compound  space group  system  lab value  method  result
trigonal Ag2 Ca1 S2  P-3m1  lattice fixed to that of SrAg2S2  -  HSE06 hybrid DFT  calculated smallest direct gap 1.843 eV
tetragonal ordered MgTe0.5Se0.5  P4/mmm  -  -  r2SCAN meta-GGA  volume 24 Å³ per atom
Sr  Im-3m  -  Sr (Fm-3m): bulk modulus 11.83 GPa (isothermal, piston-cylinder compression)  DFT-LDA  bulk modulus 14 GPa
RbMgN3O6  R3  -  -  SevenNet-0 (machine-learned potential)  lowest optical phonon at the zone centre (negative if imaginary) 66.19 cm⁻¹
orthorhombic Au1 I1 Rb2  Cmcm  -  -  r2SCAN meta-GGA  formation energy -1.1 eV per atom
monoclinic Ca3 P4 Zn2  C2/m  -  -  r2SCAN meta-GGA  lattice constant a 15.06 Å; lattice constant b 4.047 Å; lattice constant c 6.513 Å; density 3.406 g/cm³; mean distance to the nearest neighbour 2.557 Å; β of the conventional cell 113.0 °
cubic ordered Ba0.25Sr0.75O  Pm-3m  biaxially strained by +1% in the (001) plane  -  HISS  volume 18 Å³ per atom
trigonal ordered Sr0.5Ca0.5AuGa  P-3m1  -  -  GGA-PBEsol  formation energy -0.7 eV per atom
tetragonal ordered Sc0.5Al0.5N  P-4m2  at a pressure of 2 GPa  -  GGA-PBEsol  volume 12 Å³ per atom
tetragonal Ga2 Pd4 Sc1 Zn1  P4/mmm  -  -  GGA-PBEsol  density of states within about 0.2 eV of the Fermi level 0.496 states/eV per atom; shear modulus (Hill average) 36.66 GPa; Young's modulus (Hill average) 101.9 GPa; elastic constant C11 232.6 GPa; elastic constant C12 87.99 GPa; elastic constant C13 146.0 GPa
CdHgSe2  I-42d  -  -  GGA-PBEsol  volume 28 Å³ per atom
cubic Fe1 V3  Pm-3n  biaxially strained by -2.25% in the (001) plane  -  GGA-PBEsol  density of states within about 0.2 eV of the Fermi level 0.786 states/eV per atom; energy relative to the unstrained cell 20.08 meV/atom; mean in-plane stress, positive in tension -12.26 GPa